Calculated properties

SevenNet-0 (machine-learned potential) run on hexagonal Gd2O3, -4.5% strain along the [1-100] axis, no transverse cell relaxation finished: softest optical mode frequency at q = 0 (negative if unstable) = 95.89 cm-1